[HSE06] Sn₂Co₂Sr [I4/mmm, #139]: density of states within about 0.2 eV of the Fermi level = 0.247 states/eV per atom, shear modulus (Hill average) = 47.69 GPa, Young's modulus (Hill average) = 118.5 GPa, elastic constant C11 = 157.3 GPa, elastic constant C12 = 34.45 GPa, elastic constant C13 = 49.37 GPa
[vdW-DF3-opt1] KNaCdTe2 [I-4m2], on the lattice of KNaHgTe2: theoretical band gap = 0.87 eV
[r2SCAN+rVV10] Sn2PtS3Te3 [P3m1]: lowest optical phonon at the zone centre (negative if imaginary) = 16.07 cm⁻¹
[HSE06] GaRuZn [Pmmm, #47]: bulk modulus = 130 GPa
[MACE-MPA-0 (machine-learned potential)] ZnZr₂Si [P4/mmm, #123]: lowest optical phonon at the zone centre (negative if imaginary) = 89.89 cm⁻¹
[PBEsol] MgWF6 [Fm-3m]: volume = 15.3 Å³ per atom
[DD-PBE0] GaInSe₂ [P3m1, #156], 2 GPa: theoretical smallest direct gap = 1.189 eV
[r²SCAN] Zn₂PbCs₂S₄ [C2/m, #12] (remark: without LO-TO splitting): highest zone-center phonon = 316 cm⁻¹
[HSE06] CuEuGe₃ [I4mm, #107]: formation energy = -0.34 eV per atom
[PBEsol] Te [P3₁21, #152], ε_[0001] = -0.5%, uniaxial (remark: doubtful: it relaxed to a cell whose proportions differ from the given one's by over 8%): energy relative to the unstrained cell = 0.134 meV/atom, uniaxial stress, positive in tension = -0.268 GPa
[HSE06] Fe3Ga [Immm], +2% uniaxial strain along [010], other dimensions held: lowest optical phonon at the zone centre (negative if imaginary) = 128.9 cm⁻¹
[PBEsol] Ruddlesden–Popper Ta₂SrK₂O₇, 9 GPa: lowest optical phonon at the zone centre (negative if imaginary) = 69.31 cm⁻¹, mean electronic relative permittivity = 4.257, long-wavelength refractive index (mean over directions) = 2.063, birefringence (extraordinary less ordinary index) = -0.112
[LDA] Zn₂CdS₂Te [P3m1, #156]: bulk modulus = 65 GPa
[HSE06] PbSn2ZnS4 [Cm], +1.5% biaxial strain in the (100) plane: theoretical smallest direct gap = 1.854 eV, energy relative to the unstrained cell = 1.637 meV/atom, mean in-plane stress, positive in tension = 0.679 GPa
[WC] Mg2ScCu [F-43m]: density of states within about 0.2 eV of the Fermi level = 0.625 states/eV per atom, mean Fermi velocity = 3.849 10⁵ m/s
[r²SCAN] MoMgSrCdO₆ [F4̄3m, #216]: formation energy = -2.32 eV per atom